At the r2SCAN+U shifted to the HSE06 gap level, Sr2ZrVO6 (P-1) shows a refractive index at long wavelengths of 2.12, an electronic permittivity of 4.49, a refractive index at 589 nm of 2.20, a birefringence at long wavelengths of 0.036, a birefringence at 589 nm of 0.062 and an onset of direct absorption at 1 per μm of 2.80 eV.